First-principles data

| Formula | System | Method | Remark | Result |
|---|---|---|---|---|
| amorphous Al2O3 with 7.2 OH per 100 Å² of surface | HfCl4 adsorbed on a full inhibitor layer of aniline (bound by aniline + OH* → C6H6N* + H2O; 4.5 per nm²), at a gas pressure of 10 Pa, in a 1.11 nm² simulation cell | transition-state theory on optB88-vdW//r²SCAN+rVV10 | not checked against measurements; one patch of a glass that a learned potential made; the slab has a lower form; with estimated vibrations | log10 of the equilibrium fractional coverage by the intact molecule, ignoring reactions (250 °C) -9.1 |
| an intermediate of the gas-phase ligand exchange AlH(CH3)2 + AlCl3 → AlH(CH3)Cl + Al(CH3)Cl2 | singlet, with both the old and the new bonds | r²SCAN-D4//ωB97X-D3(BJ) | not checked against measurements | enthalpy at 298 K relative to the separated reactants -124.9 kJ/mol |
| reaction Ru(Me-amd)(CO)* → Ru(Me-amd)* + CO* on Ru(0001) | Me-amd: N,N'-dimethylacetamidinate | harmonic transition-state theory on RPBE//rev-vdW-DF2 | close to its periodic image, so may depend on the cell's size | log10 of the forward rate constant in s⁻¹ (200 °C) 8.8; log10 of the forward rate constant in s⁻¹ (300 °C) 9.5; log10 of the forward rate constant in s⁻¹ (400 °C) 10.0; log10 of the backward rate constant in s⁻¹ (300 °C, per site at unit coverages) 11.4 |
| amorphous InGaZnO4 (cooled at 3 K/ps) | O atom (bonded to 3 In and 1 Ga; 3.84 Å from the defect) at an O vacancy (charge 0; the missing O was bonded to 3 In; nearest metals In at 1.7 Å, In at 2.1 Å, In at 2.4 Å, Ga at 2.9 Å and Ga at 3.5 Å) | r²SCAN | such values missed their lab check; a learned potential made the glass | quadrupole coupling C_Q of ¹⁷O 1.72 MHz; field-gradient asymmetry η 0.87 |